First-principles data

Formula	Symmetry	System	Method	Remark	Result
B20 cobalt monosilicide	-	substitutional Ni impurity at the Co site	r2SCAN	a doubtful electronic state; not checked against measurements	relaxation volume 0.6 Å3; formation energy sensitivity to equibiaxial tensile strain in the (001) plane, ∂E_form/∂ε -11 meV/%; formation energy change per unit tensile strain under [100] uniaxial stress -4 meV/%
α-germanium telluride	-	substitutional Al impurity at the Ge site	r²SCAN+rVV10 with HSE06 band edges	a charge may not be stable; such peaks were too low in GaN; this method missed its lab check on levels	peak photon energy emitted if hole capture by the -1 charge state is radiative 0.31 eV
Chevrel-phase TlMo6Se8	-	after r2SCAN structural relaxation	r²SCAN + SOC + Boltzmann transport with a constant mean free path	not checked against measurements	[ρ(B) − ρ(0)]/ρ(0) (orbital, B ⊥ J, mean of three axes, Bλ = 100 T nm) 1.3 %; [ρ(B) − ρ(0)]/ρ(0) (orbital, B ⊥ J, mean of three axes, Bλ = 1000 T nm) 43 %; orbital Δρ∥/ρ0 averaged over three axes at Bℓ = 100 T·nm 0.63 %; orbital Δρ∥/ρ0 averaged over three axes at Bℓ = 1000 T·nm 18 %
gas-phase reaction Ga(NEt2)3 → GaH(NEt2)2 + EtN=CHMe	-	-	CCSD(T)//PBE0-D3(BJ)	not checked against measurements	ΔH_rxn at 298 K 92.0 kJ/mol
the gas-phase dissociative electron attachment e⁻ + SF4Br → SF4 + Br⁻	-	-	ωB97M-V//ωB97X-D3(BJ)	not checked against measurements; a species has a lower, rearranged form; the neutral has a lower form	thermochemical threshold at 0 K -4.11 eV
gas-phase reaction Ir(acac)3 → Ir(acac)2 + acac	-	acac: acetylacetonato	a collision-limit estimate on ωB97M-V//PBE0-D3(BJ)	not checked against measurements	log10 k∞ (s⁻¹), upper bound, 200 °C -12.3; log10 k∞ (s⁻¹), upper bound, 300 °C -6.2; log10 k∞ (s⁻¹), upper bound, 400 °C -2.0
the gas-phase dissociative ionization e⁻ + MoCl(OMe) → Mo(OMe)⁺ + Cl + 2 e⁻	-	-	CCSD(T)//ωB97X-D3(BJ)	not checked against measurements	thermochemical threshold at 0 K 11.42 eV
an adatom of Au on the Se face on free-standing monolayer MoSSe (Janus 2H)	-	-	dielectric-dependent range-separated hybrid r²SCAN	-	stable defect charge q (EF = midgap) 0.00 e; stable charge state, max. 1 e; lower limit of the stable charge-state range -1 e
AlMe2Cl adsorbed on hydroxylated monoclinic ZrO2(-111), with 4.5 bridging OH per nm²	-	molecularly adsorbed at 0.75 per nm²	RPA+rSE@PBEsol//r²SCAN+rVV10	not checked against measurements; partly dissociated, with a bond stretched by over 18%; counts from the monomer, though the vapour can be largely dimers; a bond of the surface opens	E_ads (negative for stable adsorption) -2.63 eV
clean GaN(10-10) with adsorbed SF6	-	coverage 1.01 per nm², reacted: split into SF3 (on N), F (on N) and 2 × F (on Ga), 3 S-F bonds opened	r²SCAN+rVV10	not checked against measurements; other products may be lower	adsorption energy of the reacted state relative to the gas-phase molecule (negative if exothermic) -2.50 eV
SiHF3 adsorbed on Si-terminated hexagonal MoSi2(10-11)	-	-	rev-vdW-DF2	-	longest fluorine-silicon bond length in the adsorbate 1.59 Å; internal Si-H bond length of the adsorbate 1.47 Å
reduced-density amorphous InGaZnO4 (ρ = 5.24 g cm⁻³)	-	O atom (bonded to 3 In and 1 Zn at 1.96 to 2.35 Å), pristine, quenched model 3	r2SCAN	such values missed their lab check; a learned potential made the glass	¹⁷O quadrupole coupling constant (C_Q) 2.86 MHz; ηQ 0.36
(212) twin boundary of monoclinic HfO2	-	-	r2SCAN	-	shortest distance between two hafnium atoms 3.21 Å; shortest hafnium-oxygen distance 1.93 Å; shortest distance between two oxygen atoms 2.46 Å
GaAs (gallium arsenide)	-	antisite Ga on the As sublattice, charge -1, spin 1/2, about C3v symmetry, nucleus: Ga with 3 As at 2.45 to 2.46 Å and 1 Ga at 2.55 Å, 2.55 Å from the atom with the most spin	PBEsol on HSE06 geometries	-	net unpaired spin inside the atomic Voronoi polyhedron 0.170 electrons
ScF3(100) surface at a six-coordinate site	-	reaction Sc(acac)3* → Sc vacancy + Sc(acac)3(g) at a top Sc atom (originally bonded to 6 F), surface area of 1.62 nm² per cell	HSE06-D3(BJ)//r²SCAN+rVV10	not checked against measurements; a state may be metastable; crowded by its periodic images; includes a rearrangement of the surface; the vacancy's form may be peculiar to r2SCAN+rVV10	desorption energy (E_des) of the etch product 3.35 eV
the aqueous cleavage of the Al-F bond of AlF2(H2O)3-F by HF	-	3 further explicit waters, etchant at 1 mol/L, a path on which the metal first binds the new group	DLPNO-CCSD(T)/CBS//B3LYP-D4 plus ωB97M-V/SMD solvation	this method missed its lab check; ωB97M-V's barriers on metals are below measured ones	activation free energy at 25 °C (largest rise from the reactants or any earlier minimum) 29.1 kJ/mol; log10 of the per-bond transition state theory rate in s⁻¹ at 25 °C in 1 M etchant 7.7
the intermediate in the aqueous cleavage of the Si-N bond of Si(NH2)3-N(SiH3)2 (a cluster model of silicon nitride) by NH2O⁻	-	3 further explicit waters, etchant at 1 mol/L, associative path; at this point: adduct	ωB97M-V/SMD//B3LYP-D4	-	Wiberg index of the scissile Si–N bond to the leaving group 0.64; IAO-derived charge of the silicon center 1.69 e; IAO-derived partial atomic charge on the N being displaced -1.32 e; Si-O Wiberg bond order (new bond) 0.42
the reaction CH3NH2* → CH3* + NH2* on N/Ti-terminated TiN(100)	-	-	optB88-vdW//rev-vdW-DF2	the same calculation in rev-vdW-DF2 missed its lab check	activation energy (Ea) relative to the adsorbed reactant state 1.98 eV; Ea,app (from the gas-phase reactant) 0.90 eV
methylated a-SiO2 representing SiOCH, with surface densities of 2.8 nm⁻² for Si-CH3 and 1.4 nm⁻² for OH	-	reaction OH* + PhCOOH → C7H5O2* + H2O (PhCOOH = benzoic acid), A = 1.45 nm² per cell	HSE06-D3(BJ)//r²SCAN+rVV10	not checked against measurements; one patch of a glass that a learned potential made; the slab may have a lower form	final-state energy with products adsorbed, relative to reactants at infinite separation -0.59 eV; ΔE, separated reactants → separated products -0.12 eV; reaction energy for desorption of the gaseous product 0.47 eV
isolated system of one neutral manganese atom and one neutral cesium atom	-	CM-frame energies, classical scattering off the repulsive wall of the lowest electronic state found	scalar-relativistic MP2	not checked against measurements; less sure, as one determinant describes the pair poorly; far from CCSD(T), as second order isn't enough	σMT(E = 100 eV) 4.48 Å²; σMT(E = 300 eV) 2.80 Å²; σMT(E = 1000 eV) 1.51 Å²; σMT(E = 3000 eV) 0.793 Å²
F-for-O substitution in amorphous In-Ga oxide with 3 In to every 1 Ga	-	4-fold O site, pre-defect distances 1.89/1.98 Å to Ga and 2.15/2.45 Å to In	HISS	a learned potential made the glass; not checked against measurements; one site in one model	V_O filling energy per ½F2 (charge 0 vacant, +1 occupied, εF at the CBM, negative if energy is released) -5.14 eV; V_O filling energy per ½F2 (charge +2 vacant, +1 occupied, εF at the CBM, negative if energy is released) -4.14 eV
the gas-phase dissociative ionization e⁻ + SiH2F → SiHF⁺ + H + 2 e⁻	-	-	r²SCAN-D4//ωB97X-D3(BJ)	not checked against measurements	thermochemical threshold at 0 K 11.94 eV
VCoB3	Cmcm	r2SCAN-relaxed structure, c < a < b	LAK	-	average carrier speed at the Fermi level 3.62 ×10⁵ m/s
a single W adatom on Mo(110) with Sn in a quarter of its top layer	-	-	transition-state theory on RPBE with r²SCAN+rVV10's prefactor	not checked against measurements; the added element's arrangement is assumed; the prefactor is assumed, and may be tenfold off	kex per path, adatom ↔ surface atom (T = 25 °C) 2.1e-20 s⁻¹; kex per path, adatom ↔ surface atom (T = 100 °C) 5.7e-14 s⁻¹; kex per path, adatom ↔ surface atom (T = 250 °C) 1.2e-06 s⁻¹; kex per path, adatom ↔ surface atom (T = 400 °C) 0.014 s⁻¹
*CH2C(O)CHC(CH)O → *CH2C(O)CHC(C)O + *H over Ru(0001)	-	-	harmonic transition-state theory on r²SCAN+rVV10//rev-vdW-DF2	the same calculation in rev-vdW-DF2 missed its lab check on barriers	log10(kf/s⁻¹) at 200 °C 9.9; log10(kf/s⁻¹) at 300 °C 10.5; log10(kf/s⁻¹) at 400 °C 10.9; base-10 logarithm of the per-site reverse rate constant in s⁻¹ at 300 °C and unit coverages 7.2
bare Pt(111)	-	ordered monolayer of the thiol C12H26S (R-SH → RS* + ½ H2, R = dodecyl), 3.75 molecules per nm², 1 per cell	r²SCAN+rVV10 on rev-vdW-DF2 geometries	not checked against measurements	per-molecule reaction energy ΔEr (from the uncoated surface and gaseous reactant, ΔEr < 0 favorable) -2.75 eV; bare-substrate work function 5.83 eV
amorphous Si3N4 surface with 4.3 NH2 nm⁻² and 4.3 NH nm⁻²	-	Mo(CO)6 adsorbed on a full inhibitor layer of CF3COOH (bound by CF3COOH + NH2* → C2O2F3* + NH3; 3.4 per nm²), less one molecule per cell,, A = 1.16 nm² per cell	transition-state theory on r²SCAN+rVV10	not checked against measurements; one patch of a glass that a learned potential made; the slab has a lower form; with estimated vibrations	Arrhenius parameter Ea of molecular desorption at 250 °C 0.58 eV; log₁₀ of the Arrhenius prefactor for desorption of the intact molecule, in s⁻¹, at 250 °C 16.4; base-10 logarithm of the rate constant for desorption of the intact molecule in s⁻¹ at 150 °C 9.5; base-10 logarithm of the rate constant for desorption of the intact molecule in s⁻¹ at 250 °C 10.9; base-10 logarithm of the rate constant for desorption of the intact molecule in s⁻¹ at 350 °C 11.7
surface step H2* + F* → HF* + H* over Si/Ti-terminated Ti5Si3(0001)	-	-	rev-vdW-DF2	the program warned about an electronic state; a much lower path may exist	H···H distance in the TS, breaking bond 1.28 Å; H-F bond length in the transition state (forming bond) 1.03 Å; abs(ν_imag) at the TS, rigid slab 132 cm-1; net adsorbate charge at the transition state from Bader analysis -0.71 e; zero-point vibrational energy correction to the forward reaction barrier -0.03 eV
bulk rutile (P42/mnm) SnO2	-	-	r²SCAN+rVV10	not checked against measurements	volume per cation 36.07 Å³
amorphous Al2O3 with 7.2 OH per 100 Å² of surface	-	MoCl5 adsorbed on a full inhibitor layer of hexafluoroacetylacetone (enol) (bound by Hhfac + OH* → C5HO2F6* + H2O; 2.7 per nm²), less one molecule per cell,, A = 1.11 nm² per cell	optB88-vdW//r²SCAN+rVV10	not checked against measurements; one patch of a glass that a learned potential made; the slab has a lower form	molecular adsorption energy, E(surface + molecule) − E(surface) − E(molecule) -0.96 eV
gaseous GeMeI2	-	name: diiodo(methyl)germanium	ωB97M-V//ωB97X-D3(BJ)	-	I 5p contribution to the orbital from which the electron is removed in vertical ionisation 36 %; Ge 4p contribution to the orbital from which the electron is removed in vertical ionisation 36 %; Ge 4s contribution to the orbital from which the electron is removed in vertical ionisation 15 %; C 2p contribution to the orbital from which the electron is removed in vertical ionisation 7 %; root-mean-square (RMS) radius of the orbital from which the electron is removed in vertical ionization 2.2 Å
Ta(N(CH3)2)3(NH) adsorbed on N-terminated ε-TaN(10-11)	-	-	r²SCAN+rVV10//rev-vdW-DF2	the same calculation in rev-vdW-DF2 missed its lab check	formation energy (reference phases: Ta(s), CH4(g), NH3(g), H2(g)) 0.21 eV